Calculated properties

singly charged CH₃S anion in the aqueous phase, singlet; ligand, in any protonation state: methanethiolate by ωB97M-V/SMD//B3LYP-D4 with no outer waters → ε_HOMO -6.916 eV, LUMO energy level (E_LUMO, potentially a diffuse state) 1.245 eV, continuum solvation energy -248.8 kJ mol⁻¹, dipole moment relative to the centre of mass 3.99 D